DFT results

- Ga5P2As3 [No. 5]: PBEsol v_L (polycrystal) 5.314 km/s, v_t (polycrystal) 3.103 km/s, elastic-constant Debye temperature T_D 368.0 K
- Ni4MgIn5Sn2 [P-42m]: PBEsol v_L (polycrystal) 4.300 km/s, v_t (polycrystal) 2.248 km/s, elastic-constant Debye temperature T_D 280.0 K
- InAl4As3P2 [No. 44]: r2SCAN v_L (polycrystal) 6.060 km/s, v_t (polycrystal) 3.425 km/s, elastic-constant Debye temperature T_D 399.6 K
- YNi3ZnAl [No. 10]: PBEsol v_L (polycrystal) 5.677 km/s, v_t (polycrystal) 3.063 km/s, elastic-constant Debye temperature T_D 419.4 K
- RhCoAl2 [No. 225]: PET-OMAD-S (machine-learned potential) v_L (polycrystal) 6.551 km/s, v_t (polycrystal) 3.617 km/s, elastic-constant Debye temperature T_D 520.7 K
- WNbGeSi3 [Cm]: PBEsol v_L (polycrystal) 6.967 km/s, v_t (polycrystal) 4.339 km/s, elastic-constant Debye temperature T_D 587.0 K
- Ta6PtAg [Pm-3]: PET-OMAD-S (machine-learned potential) v_L (polycrystal) 4.321 km/s, v_t (polycrystal) 2.204 km/s, elastic-constant Debye temperature T_D 285.4 K
- WMoGe2Si2 [No. 38]: PBEsol v_L (polycrystal) 6.774 km/s, v_t (polycrystal) 4.257 km/s, elastic-constant Debye temperature T_D 577.8 K
- Hf8Ir2AgAu [No. 139]: PBEsol v_L (polycrystal) 3.900 km/s, v_t (polycrystal) 1.984 km/s, elastic-constant Debye temperature T_D 247.4 K
- Hf3TiC4 [No. 221]: PET-OMAD-S (machine-learned potential) v_L (polycrystal) 6.318 km/s, v_t (polycrystal) 3.765 km/s, elastic-constant Debye temperature T_D 545.9 K
- HfNb3C4 [No. 221]: PET-OMat-S (machine-learned potential) v_L (polycrystal) 7.370 km/s, v_t (polycrystal) 4.258 km/s, elastic-constant Debye temperature T_D 620.2 K
- RuRh2In [No. 225]: HSE06 (remark: doubtful: the cell is unstable against strain in DFT) v_L (polycrystal) 5.016 km/s, v_t (polycrystal) 2.531 km/s, elastic-constant Debye temperature T_D 336.5 K
- Mg6ZrO8 [Fm-3m]: PET-OMAD-S+D3(BJ) (machine-learned potential) v_L (polycrystal) 8.216 km/s, v_t (polycrystal) 4.983 km/s, elastic-constant Debye temperature T_D 754.5 K
- Ag2AlGaS3Te [No. 1]: PBEsol v_L (polycrystal) 4.202 km/s, v_t (polycrystal) 1.969 km/s, elastic-constant Debye temperature T_D 232.8 K
- Mg2CdHgSSe3 [No. 38]: SG4 v_L (polycrystal) 3.768 km/s, v_t (polycrystal) 1.712 km/s, elastic-constant Debye temperature T_D 193.2 K
- InAl2P2As [No. 8]: LDA v_L (polycrystal) 5.923 km/s, v_t (polycrystal) 3.266 km/s, elastic-constant Debye temperature T_D 385.5 K
- Ba2Ga3Si [No. 191]: PBEsol v_L (polycrystal) 4.266 km/s, v_t (polycrystal) 2.651 km/s, elastic-constant Debye temperature T_D 290.9 K
- Sc2AlSi2 [No. 71]: PBEsol v_L (polycrystal) 7.752 km/s, v_t (polycrystal) 4.607 km/s, elastic-constant Debye temperature T_D 588.7 K
- AlNb2Mo2W [No. 8]: PBEsol v_L (polycrystal) 5.569 km/s, v_t (polycrystal) 2.683 km/s, elastic-constant Debye temperature T_D 356.7 K
- Ca3HfZr2Sb6 [Cm]: PBEsol v_L (polycrystal) 3.895 km/s, v_t (polycrystal) 2.032 km/s, elastic-constant Debye temperature T_D 224.4 K
- NaLi5H4At2 [No. 21]: PBEsol v_L (polycrystal) 3.292 km/s, v_t (polycrystal) 1.889 km/s, elastic-constant Debye temperature T_D 250.7 K
- Pd3PtTe4 [No. 12]: r2SCAN v_L (polycrystal) 3.694 km/s, v_t (polycrystal) 1.368 km/s, elastic-constant Debye temperature T_D 165.5 K
- BaRaTe6 [P-4]: PBEsol+SOC v_L (polycrystal) 2.898 km/s, v_t (polycrystal) 1.712 km/s, elastic-constant Debye temperature T_D 174.8 K
- TaFeIrZn [F-43m]: MACE-MPA-0 (machine-learned potential) v_L (polycrystal) 4.687 km/s, v_t (polycrystal) 2.205 km/s, elastic-constant Debye temperature T_D 304.7 K